Computed values

Formula; Functional; Remark; Dissociation enthalpy at 298 K [kJ mol⁻¹]; Gibbs free energy change of the reaction at 298 K and 1 bar [kJ mol⁻¹]; Gibbs free energy change of the reaction at 500 K and 1 bar [kJ mol⁻¹]; Gibbs free energy change of the reaction at 700 K and 1 bar [kJ mol⁻¹]
gas-phase reaction [InCl2(OMe)]2 → 2 InCl2(OMe); ωB97M-V//PBE0-D3(BJ); not checked against measurements; 239.2; 177; 133; 89
gas-phase reaction [AgEt]2 → 2 AgEt; ωB97M-V//PBE0-D3(BJ); not checked against measurements; 74.7; 32; -1; -33